Simulation summary

Li4Dy3BiS8 (R-3m) by r²SCAN shifted to the HSE06 gap => index of refraction at 589 nm for light polarized perpendicular to the c-axis 2.66, c-axis refractive index at 589 nm 2.52
monoclinic Br$_{5}$PSr$_{4}$ (No. 12) by r²SCAN+rVV10 shifted to the HSE06 gap => n(589 nm, E ⊥ ab) 1.98, RI at 589 nm (along a) 2.01, refractive index at 589 nm for light polarized along b 2.04
γ-O$_{8}$Pb$_{3}$V$_{2}$ by r²SCAN shifted to the HSE06 gap => index of refraction at 589 nm for light polarized perpendicular to the c-axis 2.39, c-axis refractive index at 589 nm 2.42
monoclinic Cu$_{2}$O$_{4}$Sc (No. 15) by r²SCAN shifted to the HSE06 gap => n(589 nm) at 23° from the a axis 3.32, n (λ = 589 nm, E at 20° to c) 3.79, refractive index at 589 nm for light polarized along b 4.37
trigonal Ba$_{3}$CaO$_{8}$Ti$_{2}$ (No. 164) by r²SCAN shifted to the HSE06 gap => index of refraction at 589 nm for light polarized perpendicular to the c-axis 1.91, c-axis refractive index at 589 nm 2.01
tetragonal C$_{8}$H$_{8}$Br$_{2}$CoN$_{4}$ (No. 98) by r²SCAN+rVV10 shifted to the HSE06 gap => index of refraction at 589 nm for light polarized perpendicular to the c-axis 1.81, c-axis refractive index at 589 nm 1.80
monoclinic O$_{9}$ScV$_{3}$ (No. 15) by r²SCAN shifted to the HSE06 gap => refractive index at 589 nm for light polarized along b 2.02, n (λ = 589 nm, E at 20° to c) 2.04, n(589 nm) at 56° from the a axis 2.05
monoclinic Cl$_{5}$LiPu (No. 15) by r²SCAN+rVV10 shifted to the HSE06 gap => refractive index approximately perpendicular to (001) at a wavelength of 589 nm 1.83, refractive index at 589 nm for light polarized along b 1.84, n(589 nm) at 10° from the a axis 1.92
monoclinic InLi$_{4}$O$_{6}$Sb (No. 5) by r²SCAN shifted to the HSE06 gap => n(589 nm, E ⊥ ab) 1.82, RI at 589 nm (along a) 1.85, refractive index at 589 nm for light polarized along b 1.85
monoclinic Cl$_{6}$FrPu$_{2}$ (No. 12) by r²SCAN+rVV10 shifted to the HSE06 gap => refractive index at 589 nm for light polarized along b 1.58, n(589 nm) at 30° from the a axis 1.79, n (λ = 589 nm, E at 31° to c) 1.82
monoclinic Cu$_{2}$GeNiS$_{4}$ (No. 5) by r²SCAN shifted to the HSE06 gap => refractive index at 589 nm for light polarized along b 2.94, n (λ = 589 nm, E at 14° to c) 2.78, n(589 nm) at 41° from the a axis 2.86
tetragonal Bi$_{2}$Hf$_{2}$Ni$_{4}$Sb$_{2}$Zr (No. 121) by r²SCAN shifted to the HSE06 gap => index of refraction at 589 nm for light polarized perpendicular to the c-axis 5.10, c-axis refractive index at 589 nm 4.90
orthorhombic Br$_{2}$Pb$_{2}$S (No. 63) by r²SCAN shifted to the HSE06 gap+SOC => RI at 589 nm (along a) 2.95, refractive index at 589 nm for light polarized along b 2.89, c-axis refractive index at 589 nm 2.96
BaMoO3 (Cm) by r²SCAN+U shifted to the HSE06 gap => n(589 nm) for E ⊥ bc 2.28, refractive index at 589 nm for light polarized along b 2.26, c-axis refractive index at 589 nm 2.77
Li3LaTe3 (R-3) by r²SCAN+rVV10 shifted to the HSE06 gap => index of refraction at 589 nm for light polarized perpendicular to the c-axis 2.66, c-axis refractive index at 589 nm 2.70
monoclinic CeP$_{4}$Sr$_{2}$Th (No. 10) by r²SCAN+rVV10 shifted to the HSE06 gap => n(589 nm) at 3° from the a axis 3.03, refractive index at 589 nm for light polarized along b 3.16, refractive index approximately perpendicular to (001) at a wavelength of 589 nm 3.10